Computed values

ordered Hf0.5Zr0.5O2 (space group P2_1/m, monoclinic), (010) face, 7.2 Å thick film
functional: PBE0@PBE
electron affinity: 1.37 eV

ordered MgS0.25Se0.75 (space group Pm, monoclinic), Sb_S defect, 1-in-4 replacement
functional: PBEsol
energy of substitution: 3.77 eV

Li2BaMgAs2O8 (space group P-3, trigonal)
functional: r²SCAN
remark: doubtful: it includes the strain energy of another functional's geometry
heat of formation: -2.30 eV per atom

ordered In0.25Ga0.75Se (space group P3m1, trigonal), Bi_Se defect (site 3 of 4), 1-in-16 replacement
functional: PBE+rVV10L
remark: doubtful: the moment doesn't fit the electron count, so bands are partly filled on this k-mesh
net μ_spin per cell: 0.780 Bohr magnetons
largest local magnetic moment (spin contribution): 0.141 Bohr magnetons

Sc2Ni2SnTe (space group R3m, rhombohedral)
functional: PBEsol
unit-cell parameter a: 4.281 Å
c: 20.96 Å
mass density: 6.792 g/cm3
average distance from each atom to its closest neighbor: 2.583 Å
shortest interatomic contact: 2.536 Å

Ba2Ag2CS (space group P-6m2, hexagonal), Li_i^0 defect, 24-atom cell, chemical potentials of the pure elements
functional: PBE+D3
remark: doubtful: it includes the strain energy of another functional's geometry
E_form: 1.46 eV

MgCdZnO3 (space group P3m1, trigonal), (11-20) face, 5.0 Å thick film
functional: PBEsol
surface energy: 1.01 J/m²

NiCuAl2 (space group Cm, monoclinic), (010) face, 4.4 Å thick film
functional: PBE
surface energy: 1.71 J/m²

Sn2Ge3Si3 (space group R3m)
functional: LDA
heat of formation: 0.10 eV per atom

HfZrTiGeO8 (space group P2, monoclinic)
functional: PBE
computed band gap: 3.14 eV

MnSe2 (space group Pa-3, cubic), (001) face, 5.8 Å thick film
functional: LDA
remark: not the ground state
magnetization M: 1.00 Bohr magnetons per atom

Co2SbAsS2 (space group P21)
functional: PET-OMat-S+D3(BJ) (machine-learned potential)
polycrystalline shear modulus in the Voigt-Reuss-Hill approximation: 89.39 GPa
Young's modulus E in the Hill approximation: 220.7 GPa
highest Γ-point phonon frequency of the simulation cell: 381.9 cm-1
E_mix (ref. CoSbS and CoAsS, both P213): 26.07 meV/atom
Voigt-Reuss-Hill Poisson ratio ν_VRH: 0.235
longitudinal acoustic velocity (polycrystalline average): 6.079 km s⁻¹

ordered NbS1.5Se0.5 (space group P3m1, trigonal), V_S^0 defect (site 4 of 6), 36-atom simulation cell
functional: r²SCAN+D3(BJ)
remark: doubtful
density of states N(E) averaged over approximately EF ± 0.4 eV: 0.599 states/eV per atom

B6PN5 (space group P31m, trigonal), N_i^0 defect, 36-atom cell, chemical potentials of the pure elements
functional: PBEsol
E_form: 5.78 eV

Sr2HfSnO6 (space group I4/m, tetragonal), (100) face, 5.8 Å thick film
functional: PBE
E_vac − E_VBM: 5.36 eV

α-Bi2Pd (space group C2/m)
functional: PBE
density of states N(E) averaged over approximately EF ± 0.2 eV: 0.357 states/eV per atom

ordered Sn0.5Ge0.5PbSeS (space group Pm, monoclinic)
functional: PBEsol
E_mix (ref. SnGe3Se2S2 and SnPb3Se2S2, both Pm): -3.461 meV/atom

TaTe4 (space group P4/mcc)
functional: PBE
polycrystalline shear modulus in the Voigt-Reuss-Hill approximation: 19.88 GPa
Young's modulus E in the Hill approximation: 49.58 GPa
elastic tensor component C11: 66.76 GPa
elastic tensor component C12: 19.12 GPa
elastic tensor component C13: 8.88 GPa
elastic tensor component C33: 87.29 GPa

ZrSiO4, film with its surfaces parallel to the (001) planes, t ≈ 13 Å, outermost O atoms replaced with S
functional: r²SCAN+D3(BJ)-ATM
E_vac − E_VBM: 6.22 eV

ScTaO4 (space group C2/c, monoclinic)
functional: HSE06
computed width of the largest electronic gap close to EF: 5.392 eV
computed electronic gap between occupied and empty levels: 5.392 eV

MgAl4 (space group C2/m, monoclinic), (001) face, 18.7 Å thick film
functional: AM05
workfunction: 4.04 eV

Zn3Cd2HgS6 (space group P1, triclinic)
functional: PET-OMat-S (machine-learned potential)
polycrystalline shear modulus in the Voigt-Reuss-Hill approximation: 23.04 GPa
Young's modulus E in the Hill approximation: 61.15 GPa
highest Γ-point phonon frequency of the simulation cell: 305.5 cm-1
E_mix (ref. ZnHgS2 and ZnCdS2, both Cm): 0.459 meV/atom
Voigt-Reuss-Hill Poisson ratio ν_VRH: 0.327
longitudinal acoustic velocity (polycrystalline average): 4.288 km s⁻¹

Sc2S3 (space group C2/m, monoclinic), (010) face, 16.4 Å thick film
functional: vdW-DF-cx
electron affinity: 4.21 eV

Li2CrO3 (space group Cc, monoclinic), (010) face, 12.7 Å thick film
functional: PBE
workfunction: 4.86 eV